Compound  Symmetry  System  Functional  Result
trigonal CNV₂  P3m1, No. 156  -  GGA-PBEsol  bulk modulus K 332 GPa
Ti3ZnGa3Ge2  P-62m  -  MACE-MPA-0 (machine-learned potential)  formation energy from the elements -0.28 eV atom⁻¹
CsCl-type barium monotelluride  -  -1.5% biaxial strain in the (001) plane, other dimensions held  HSE06 hybrid DFT  theoretical E_gap 1.39 eV
cubic F₃Ge  Fm3̄m, No. 225  -  GGA-PBEsol  cell volume per atom 16.3 Å³/atom
rhombohedral AsAt₃  R3̄, No. 148  -  DFT-LDA  formation energy from the elements -0.31 eV atom⁻¹
tetragonal titanium tritelluride  P4/mmm, No. 123  -  HSE06 hybrid DFT  theoretical E_gap 0.00 eV
V2Te  I4/mmm  -  PET-OMat-S (machine-learned potential)  cell volume per atom 16.3 Å³/atom
tetragonal Si₂TaZr₂  P4/mbm, No. 127  -  HSE06 hybrid DFT  theoretical E_gap 0.00 eV
orthorhombic Al₄NP₃  Amm2, No. 38  +1.5% biaxial strain in the (001) plane  PET-OMAD-S (machine-learned potential)  cell volume per atom 17.7 Å³/atom
cubic GaMgNbOs  F4̄3m, No. 216  -  HSE06 hybrid DFT  a 6.254 Å; D_calc 10.24 g/cm³; mean nearest-neighbour distance 2.708 Å
orthorhombic Ag₂AuCs₄CuTe₄  Imm2, No. 44  -  MACE-MPA-0 (machine-learned potential)  cell volume per atom 37.8 Å³/atom
In2Al2SeTe3  P3m1  -  rVV10  a 4.183 Å; c 17.31 Å; D_calc 4.719 g/cm³; mean nearest-neighbour distance 2.713 Å